According to PET-OMAD-S (machine-learned potential), MgLi2SnS4 [I-42m] (remark: without LO-TO splitting) has a top optical phonon of 374 cm⁻¹.

At the r2SCAN+rVV10 level, Sc2IrNi2Pt [C2/c] shows a density of states within about 0.4 eV of the Fermi level of 0.814 states/eV per atom.